Computed values

Calculations on Mo2ReSe6 [#8] with HSE06+D3(BJ) (remark: doubtful: it includes the strain energy of another functional's geometry) yield a formation energy of -0.5 eV/atom.
Calculations on a neutral missing platinum atom (next to 8 Fe and 4 Ni) in Fe4Pt3Ni5 [#123] (48-atom simulation cell, with respect to the elemental phases) with PBEsol yield a formation energy of 2.9 eV.
With r2SCAN, we obtain for a lead substitutional on indium (next to 2 P and 2 Sb) in ordered InP0.25As0.25Sb0.5 [#115] (site fraction 1/16) a lattice constant a of 4.466 Å, a lattice constant c of 12.60 Å, a mean distance from the doped site to its 4 nearest neighbours of 2.847 Å and a change in volume per atom of 1.247 %.
With PBEsol, we obtain for Hg substituting for Cd in CdZn2Te3 [Cc] (1 in 6) a substitution energy of 0.5 eV.